PtCu2O2 in C2/c by DFT-PBEsol -> mean distance from the Pt site to its 4 nearest neighbours 2.340 Å